Calculated properties

We ran r2SCAN+SOC on Hf substituting for Mo (next to 4 Mo and 12 Ru) in Ti3Mo3Ru7 (R3m) (1 in 12) and found that its N(E) within ~0.4 eV of EF is 1.112 states/eV per atom.
We ran DFT-HSE06 on Nb substituting for Ti (12-fold site) in Ti2As (P31m) (1 in 18) and found that its substitution energy is 0.80 eV.